DFT results

Formula, System, Theory, Remark, Result
TaCl5 adsorbed on a free monolayer of h-BN, "coverage 0.74 per nm², intact", r2SCAN+rVV10, -, net Bader charge on the adsorbate -0.02 e; vacuum level shift on adsorption -0.13 eV
amorphous Si3N4 with 4.3×10¹⁴ cm⁻² NH2 and 4.3×10¹⁴ cm⁻² NH, "reaction [C11H19O2]* + Mo(CO)6 → [C11H19O2]Mo(CO)5* + CO at a full inhibitor layer of 2,2,6,6-tetramethyl-3,5-heptanedione (enol) (bound by Hthd + NH2* → C11H19O2* + NH3; 1.7 per nm²), 1.16 nm² supercell, gas pressure 10 Pa", transition-state theory on ωB97M-V//r2SCAN+rVV10, not checked against measurements; its edge-sharing tetrahedra may be unusually reactive; one patch of a glass that a learned potential made; the slab has a lower form; with estimated vibrations, Arrhenius activation energy of the reaction from the adsorbed state (250 °C) 1.96 eV; log10 of the rate constant of the reaction from the adsorbed state in s⁻¹ (250 °C) -6.7; log10 of the reverse rate constant in s⁻¹ (250 °C) 8.6; log10 of the reaction probability per collision (250 °C) -19.4
reaction Ni(iPr-amd)2* → Ni(CH3CH(CH3)NC(CH3)NC(CH3)CH3)(iPr-amd)* + H* on Al/Ni-terminated NiAl(110) precovered with 21.9 Ni per nm², "1.64 nm² cell, iPr-amd: N,N'-diisopropylacetamidinate", rev-vdW-DF2, "this method missed its lab check on clean surfaces' barriers; the barrier may be far too high, as the path may not begin at the reactant's lowest pose; the surface itself rearranges; the clean surface was searched harder than the layer; it binds differently on the clean surface", "energy of the transition state less that on the clean surface, both relative to the gas -1.81 eV"
amorphous In-Ga-Zn oxide (In:Ga:Zn = 5:1:3), "In atom (bonded to 5 O; 2.90 Å from the defect) at interstitial H (charge -1; as a hydroxyl; nearest metals Zn at 2.4 Å, In at 2.6 Å, In at 2.7 Å, In at 2.7 Å and In at 2.8 Å)", HSE06 on r2SCAN geometries, "such values missed their lab check, which had only other elements; a learned potential made the glass; it may ionize in a larger cell; metals trap two of the electrons, and in HSE06 such forms are almost never as stable as charge +1", quadrupole coupling C_Q of ¹¹⁵In -211 MHz
amorphous TiO2 with 4.1 OH per nm², "reaction Hf(NO3)4 → Hf(NO3)3* + NO3*, 1.46 nm² cell", rev-vdW-DF2//r2SCAN+rVV10, not checked against measurements; one patch of a glass that a learned potential made, "reaction energy (from the separated reactants to the adsorbed products, with the surface annealed) -1.33 eV"
Y-substituted wurtzite Al0.67Sc0.33N (4.17% cation-site substitution), "0 GPa, Al30Sc16Y2N48 quasirandom supercell, single configuration", hybrid DFT (HSE06), -, static permittivity perpendicular to c (at fixed strain) 9.53; static permittivity along c (at fixed strain) 13.42
(10-13) twin–matrix interface in WC-type WC, -, RPBE, not checked against measurements, grain boundary energy 2.585 J/m²
beta-Ga2O3, "complex of a Ga monovacancy and a H interstitial defect (V_Ga–H_i), charge -1, spin 1/2, on the Ga site with 4 O at a mean 1.84 Å, about Cs symmetry, nucleus: Ga with 6 O at 1.92 to 2.09 Å, 1.98 Å from the atom with the most spin, mean of 2 alike", PBEsol on HSE06 geometries, the isotropic part lacks core polarization, isotropic ⁶⁹Ga hyperfine coupling a -91.6 MHz; axial ⁶⁹Ga hyperfine coupling b (A∥ = a + 2b) -0.43 MHz
reaction ZrI3(g) + e⁻ → ZrI2⁻(g) + I(g), -, r2SCAN-D4//ωB97X-D3(BJ), "not checked against measurements; includes a large, rough spin-orbit shift; a ground state's spin is unsure", thermochemical threshold energy at 0 K 2.23 eV
RhH(CH2CHCH2)2···BH2CH2CHCH2 product complex formed by gas-phase ligand exchange between Rh(CH2CHCH2)3 and BH3, multiplicity: singlet, ωB97X-D3(BJ), -, B-C distance (bond that the reaction forms) 1.61 Å; B-C Mayer bond order (bond that the reaction forms) 1.03
amorphous InGaZnO4, "reaction In-O + H2O → In-OH + H-O of one molecule with one In-O bond, at one 2.19 Å bond picked as typical, with the attacked In bonded to 6 O, and the leaving O to 4 In at angles of 108°, 112° and 139° to the bond", transition-state theory on r2SCAN+rVV10, "not checked against measurements; a learned potential made the glass; other bonds change too; may be several orders of magnitude too high; the search is unsure in glasses with a metal; includes the molecule's move from another atom, where it may react more easily; the attacked bond doesn't fully break; no tunnelling or back reaction", "log10 of the rate constant in s⁻¹ (once the molecule is beside the bond, 25 °C) -1.8"
amorphous In-Ga-Zn oxide (In:Ga:Zn = 2:1:1), "O atom (bonded to 2 In, 1 Ga and 1 Zn; 3.72 Å from the defect) at an O vacancy (charge +2; the missing O was bonded to 3 In and 1 Zn; nearest metals In at 2.2 Å, In at 2.2 Å, In at 2.4 Å, Zn at 2.9 Å and In at 3.6 Å)", HSE06 on r2SCAN geometries, such values missed their lab check; a learned potential made the glass; includes a lasting rearrangement of the glass, quadrupole coupling C_Q of ¹⁷O 1.06 MHz